Crystal; Space group; Functional; ρ_calc [g cm⁻³]; ΔE vs. competing phases [meV/atom]; E_coh per atom [eV atom⁻¹]
MgTiOsSn; F-43m; r²SCAN; 9.58; 252; 4.69